Formula & Space group & Functional & Calculated band gap [eV] \\
\hline
LaAs$_2$FeO$_6$ & R3m, #160 & HSE06 & 3.3 \\